Simulation summary

Cs2TaOBr4Cl in I4mm; r²SCAN; direction-averaged optical dielectric constant 3.017; direction-averaged n(0) 1.737; extraordinary minus ordinary refractive index -0.118